- HgZn₇Te₈ (P3m1): r²SCAN+D4 computed band gap Eg 0.97 eV
- SrAg₅ (F4̄3m), at 2 GPa: HSE computed band gap Eg 0.00 eV
- Ba₂TiNbO₆ (Fm3̄m), at 4 GPa: HSE computed band gap Eg 0.00 eV
- PtBiTe (Pmn21), +0.8% uniaxial strain along [001]: MS2 computed band gap Eg 0.00 eV; vs experimental value: unstrained PtBiTe (pyrite type): band gap 0 eV (a metal, no gap)
- Mg3Ge2CN6 (C2/m): revPBE0 computed band gap Eg 3.43 eV
- ScMo₅ (C2/m), +1.5% biaxial strain in the (001) plane, other dimensions held: HSEsol computed band gap Eg 0.00 eV
- Ba4BiAsO8 (Cmmm), -1.5% uniaxial strain along [100]: HSE computed band gap Eg 2.79 eV
- PdPtSn₄ (P4/mmm): GGA-PBEsol computed band gap Eg 0.00 eV
- NbBrCl (P3m1), on the lattice of VBrCl: HSE06+D3(BJ) (remark: doubtful: a missing or small moment may come from starting with too little spin, or none) computed band gap Eg 0.00 eV
- Mg2Cd2HgTe5 (R3m): HSE computed band gap Eg 1.29 eV
- B₅Bi₂As₂Sb (R3m): B1WC computed band gap Eg 1.14 eV
- Hg₂Tl₄ClF₃ (C222): GW (G₀W₀@r²SCAN) computed band gap Eg 2.93 eV